Computed values

HSE06 predicts that monoclinic ordered InSb₀.₇₅P₀.₂₅ [Cm] (remark: doubtful: it includes the strain energy of another functional's geometry) has an alloy formation enthalpy from the P63mc parent compounds InSb and InP of 42.75 meV atom⁻¹.